Calculated properties

r2SCAN+SOC predicts that the V_Cu^{0} defect in tetragonal Al3Cu2Ir [P4/mmm, no. 123] (periodic cell with 24 atoms) has a density of states within about 0.4 eV of the Fermi level of 0.297 states/eV per atom.

DFT (PBEsol) gives XA-type AlFeMn2 (remark: doubtful) a formation energy of -0.16 eV per atom.

HSE12s predicts that the (10-10) rhombohedral AuCrTe2 surface [R-3m, no. 166] (10.3 Å thick) has a calculated band gap of 0.00 eV.

DFT (r2SCAN) gives a neutral Se vacancy in CdHgZn2Se4 [P-42m] (32-atom cell, from the pure elements) (remark: doubtful: it includes the strain energy of another functional's geometry) a formation energy of 1.95 eV.